Simulation summary

When the gas-phase reaction MoCl5 + Si(OH)2(OSiH3)2 → Mo(OSi(OH)(OSiH3)2)Cl4 + HCl (second reactant: a molecular model of a geminal silanol; surface modeled: silica) is calculated with ωB97X-D3(BJ), the activation entropy at 298 K and 1 bar (from separated reactants, doublet path) is -213.6 J/(mol K) and the zero-point contribution to the activation enthalpy (from separated reactants, doublet path) is -8.2 kJ/mol. When the reaction MoO2I2(g) + 2/9 (CH3)3CNH2(g) → Mo(s) + 8/9 CO2(g) + 1/9 N2(g) + 2/9 H2O(g) + 2 HI(g) is calculated with RPBE//rev-vdW-DF2 (remark: this method missed its lab check, putting depositions too far uphill), the electronic reaction energy is 2.06 eV, the reaction free energy with each gas at 1 bar (200 °C) is 0.61 eV, the reaction free energy with each gas at 1 bar (300 °C) is 0.35 eV and the reaction free energy with each gas at 1 bar (400 °C) is 0.10 eV. When an O atom (bonded to 2 In and 1 Ga; 3.63 Å from the defect) at an O vacancy (charge +2; the missing O was bonded to 3 In; nearest metals In at 2.4 Å, In at 2.6 Å, In at 2.9 Å, Zn at 3.1 Å and In at 4.0 Å) in InGaZnO4 in a low-density amorphous state at 4.75 g/cm³ is calculated with r²SCAN (remark: not checked against measurements; a learned potential made the glass; without the cell's charged background, about 0.2 eV higher per unit of positive charge; with the core hole its sign may differ), the initial-state O 1s binding-energy shift (relative to its element's mean in the defect-free film) is -0.06 eV and the initial-state O 1s binding-energy shift (relative to the same atom without the defect) is -0.05 eV. We ran r²SCAN on Sn_B at the ISF on the (111) plane in cubic boron nitride in F-43m, No. 216 (defect charge of +1) and found that its Bader charge of Sn (on the site nearest the fault plane) is 2.25 e, its distance from Sn to its nearest atom (on the site nearest the fault plane) is 1.893 Å, its Bader charge of Sn (far from the fault) is 2.23 e and its distance from Sn to its nearest atom (far from the fault) is 1.885 Å. We ran rev-vdW-DF2 on CH3CH(C)NCHCNC(CH2)CH2 on Ni(111) and found that its net Bader charge on the adsorbate is -1.20 e, its work function change on adsorption (one adsorbate per 1.32 nm²) is -0.83 eV and its highest harmonic wavenumber of the adsorbate is 3081 cm-1. When an isolated neutral Mg–Cs atom pair (most stable electronic state found, E = 0 for the dissociated atoms) is calculated with scalar-relativistic Hartree-Fock (remark: not checked against measurements), the interaction energy (1.8 Å apart) is 11.91 eV, the interaction energy (2 Å apart) is 7.300 eV, the interaction energy (2.2 Å apart) is 4.803 eV, the interaction energy (2.4 Å apart) is 3.277 eV, the interaction energy (2.6 Å apart) is 2.296 eV and the interaction energy (2.8 Å apart) is 1.643 eV. We ran PBE0-D3(BJ) on the gas-phase reaction SiCl3(NHMe) → SiHCl3 + HN=CH2 (remark: not checked against measurements) and found that its activation enthalpy at 298 K (one step) is 325.6 kJ/mol and its activation entropy at 298 K and 1 bar (one step) is -16 J/(mol K). We ran scalar-relativistic r²SCAN on an isolated neutral F–Rh atom pair (in the lowest electronic state located) and found that its highest occupied orbital energy (0.2 Å apart) is -5.47 eV, its highest occupied orbital energy (0.25 Å apart) is -3.86 eV, its highest occupied orbital energy (0.3 Å apart) is -4.23 eV, its highest occupied orbital energy (0.35 Å apart) is -4.48 eV, its highest occupied orbital energy (0.4 Å apart) is -4.51 eV and its highest occupied orbital energy (0.45 Å apart) is -4.35 eV. When an isolated neutral Be–Cs atom pair (beryllium projectile, cesium target at rest, energies in the laboratory system, classical scattering by the repulsive branch of the lowest state identified) is calculated with scalar-relativistic r²SCAN (remark: not checked against measurements), the nuclear stopping cross section (at 107 eV) is 37.1 eV Å², the nuclear stopping cross section (at 320 eV) is 56.9 eV Å², the nuclear stopping cross section (at 1068 eV) is 82.0 eV Å² and the nuclear stopping cross section (at 3203 eV) is 99.5 eV Å². We ran r²SCAN on the complex formed by a boron atom occupying a silicon lattice site and fluorine at an interstitial site in 4H-silicon carbide (4H polytype, charge 0, Cs symmetry, local vibrational mode: the 2nd highest of 4, mostly of atoms other than the defect's F and B, in a phonon gap) (remark: its lab check passed, but had no case like this; the structure may be metastable in r2SCAN) and found that its harmonic wavenumber is 720 cm-1. We ran r²SCAN+rVV10//rev-vdW-DF2 on CH3NCH* on Si-terminated TiSi(210) (cell axes b < c < a) (remark: the same calculation in rev-vdW-DF2 missed its lab check) and found that its formation energy (against CH4(g), NH3(g) and H2(g)) is 2.24 eV. When the gas-phase dissociation 1,3,5-C6H3F3 → C6H3F2 (SMILES Fc1c[c]cc(F)c1) + F (parent molecule: 1,3,5-trifluorobenzene) is calculated with ωB97M-V//ωB97X-D3(BJ) (remark: not checked against measurements), the bond dissociation energy at 0 K is 5.49 eV.